First-principles data

Compound & Symmetry & Case & Method & Calculated band gap [eV] \\
\hline
C4H6N6O3 & C2/c & external pressure of 3 GPa & DD-RSH-CAM & 5.17 \\
Sc2Ti6N & Fm-3m & - & MS-B86bl & 0.00 \\